trigonal Al8 In3 Pb1 in P-3m1, No. 164
functional: MACE-MPA-0 (machine-learned potential)
remark: doubtful: it relaxed to a cell whose proportions differ from the given one's by over 8%
elastic constant C44: 13.82 GPa
highest zone-centre vibration of the computed cell: 256.5 cm⁻¹
energy of mixing from InAl2 and PbAl2 in the P-3m1 structure: 5.973 meV/atom
Poisson's ratio (Hill average): 0.408
longitudinal speed of sound in a polycrystal: 3.543 km/s
transverse speed of sound in a polycrystal: 1.397 km/s

trigonal Ni1 Pd1 in P-3m1, No. 164
functional: EAM (force field)
elastic constant C44: 46.23 GPa